BaCuZnSn2 (#119)
functional: DFT (r2SCAN)
theoretical density: 6.75 g cm⁻³

Ba8Cu3In4N5 (#71)
functional: r²SCAN+rVV10
ρλ along the worst axis: 316 ×10⁻¹⁶ Ω m²

C2HAgN4O2 (P21/c)
functional: r²SCAN+rVV10
mean Bader effective charge Q_B of Ag: 0.67 e
mean Bader effective charge Q_B of C: 1.25 e
mean Bader effective charge Q_B of O: -0.49 e
mean Bader effective charge Q_B of N: -0.59 e
mean Bader effective charge Q_B of H: 0.19 e

M-Nb2O5
functional: DFT (r2SCAN)
average atomic basin volume of niobium from Bader analysis: 9.6 Å^3
average atomic basin volume of oxygen from Bader analysis: 15.5 Å^3

La2GeI2 (#164)
functional: r²SCAN+rVV10
computed minimum direct band gap with spin-orbit coupling: 0.55 eV

RbIF6 (#148)
functional: DFT (r2SCAN)
computed band gap: 4.3 eV

NaLi4Pa3Se8 (#166)
functional: DFT (r2SCAN)
total magnetic moment per atom: 0.2 μB per atom

Mn3Ga (#139)
functional: r²SCAN + spin-orbit coupling
magnetocrystalline anisotropy constant: -1.21 MJ/m³
E_MAE: -0.15 meV per magnetic atom
spin magnetization: 0.69 T
experiment: magnetic anisotropy constant = 1 MJ/m³ (D0_22, 298 K), saturation magnetisation = 0.23 T (D0_22, 298 K)

LaYPtCu (#38)
functional: DFT (r2SCAN)
bare conduction-electron plasma energy E_p: 4.15 eV
smallest eigenvalue of the unscreened plasma frequency tensor: 3.41 eV
lowest plasmon energy: 11.79 eV
negative of the ratio of the real to the imaginary part of the permittivity at 633 nm: 0.28
solar absorptance of an opaque sample: 42 %
VLT (10 nm film): 40 %

MgCo2F6 (#146)
functional: r²SCAN+U
mean Bader effective charge Q_B of Mg: 1.80 e
mean Bader effective charge Q_B of Co: 1.55 e
mean Bader effective charge Q_B of F: -0.81 e

BiSb3Te6 (#160)
functional: r²SCAN + spin-orbit coupling
spin-splitting energy ΔE (VB): 55 meV
spin splitting Δ_CB: 42 meV
spin-splitting parameter α of the conduction band: 0.68 eV Å

Ba2Mg4Sn3Ge (#115)
functional: DFT (r2SCAN)
computed SOC-corrected band gap: 0.00 eV

YSc4Ru5 (P4/mmm)
functional: DFT (r2SCAN)
elastic tensor component C11: 251 GPa
elastic tensor component C12: 88.9 GPa
elastic tensor component C13: 90.0 GPa
elastic tensor component C33: 254 GPa
elastic tensor component C44: 41.1 GPa
elastic tensor component C66: 40.2 GPa

YBi2InO6 (#14)
functional: DFT (r2SCAN)
electron density-of-states effective mass: 1.2 m_0
effective conduction band density of states (300 K): 3.3e+19 per cm³
E_CB2 − E_CB1: 0.60 eV
effective mass of a hole (m*_h): 3.4 m_0
hole DOS effective mass: 6.6 m_0
N_V (300 K): 4.2e+20 per cm³

SrLa2Te4 (#63)
functional: r²SCAN+rVV10 shifted to the HSE06 gap
computed optical absorption onset relative to E_g: 0.62 eV
direct absorption edge (α = 10 μm⁻¹): 2.43 eV
coefficient of direct absorption for 589 nm light: 2.5 per μm
photovoltaic efficiency limit of a 0.5 μm film from direct optical transitions: 16.3 %

Hg2AsCl2 (#12)
functional: r²SCAN+rVV10
bulk modulus B: 46 GPa

Cd2VCl6 (#148)
functional: r²SCAN+U+rVV10
basal-plane hole effective mass: 13 m_0
hole effective mass along c: 9.0 m_0

RbTlPaBr6 (#163)
functional: r²SCAN+rVV10
VBM offset between the two spin channels: 1.86 eV
spin splitting between the conduction band edges: 0.41 eV

Ba4OF6 (#186)
functional: DFT (r2SCAN)
electron density-of-states effective mass: 0.76 m_0
effective conduction band density of states (300 K): 1.7e+19 per cm³
E_CB2 − E_CB1: 0.86 eV
effective mass of a hole (m*_h): 26 m_0
hole DOS effective mass: 27 m_0
N_V (300 K): 3.5e+21 per cm³

LaMgGeBr (#166)
functional: r²SCAN+rVV10 shifted to the HSE06 gap
ordinary refractive index at 589 nm: 4.20
index of refraction along c at a wavelength of 589 nm: 4.28

Y4SnBiN (#63)
functional: r²SCAN+rVV10
magnetic moment at the Sn site: -0.05 Bohr magnetons
magnetic moment at the Bi site: -0.03 Bohr magnetons
magnetic moment at the N site: -0.03 Bohr magnetons

BaPdO3 (#186)
functional: DFT (r2SCAN)
m_e* in the ab plane: 3.7 m_0
electron effective mass along c: 1.0 m_0

NiU2O6 (P321)
functional: r²SCAN+U
oxygen 2p occupation number per atom: 4.7
normalized first moment of the occupied O 2p projected density of states about the VBM: -3.06 eV

C24H18N6O2 (#2)
functional: r²SCAN+rVV10
hull distance: 236 meV/atom
E_coh: 5.27 eV per atom
theoretical density: 1.56 g cm⁻³